DFT results

r2SCAN+rVV10 predicts that β-Zr2N2S(0001)/rutile cobalt(II) fluoride (100) has a work of separation of 1.29 J/m², a shortest distance across of 1.99 Å and an interface dipole of -0.527 eV.
r2SCAN+rVV10 gives cubic ruthenium aluminide (110)/rhombohedral KTbS2(10-14) (remark: this method failed a lab check: work of separation) a work of separation of 1.45 J/m².
r2SCAN+rVV10 gives cubic CsHgF3(110)/tetragonal copper gallium diselenide (110) a work of separation of 0.892 J/m², a shortest distance across of 1.83 Å and an interface dipole of 0.270 eV.
r2SCAN+rVV10 predicts that bcc niobium(110)/cubic ScPt(110) has a work of separation of 3.67 J/m², a shortest distance across of 2.80 Å and a contact potential of 1.04 eV.